Simulation summary

At the HSE03 level, Sc4SnGeN (space group Cmcm) (remark: doubtful: it includes the strain energy of another functional's geometry) shows an E_mix (ref. Sc4Sn2N and Sc4Ge2N, both I4/mmm) of 17.32 meV/atom.